We ran PBEsol with ACBN0's U's on NiN2O2F4 (space group P-1) and found that its calculated electronic band gap from the ACBN0 pseudohybrid functional is 1.49 eV.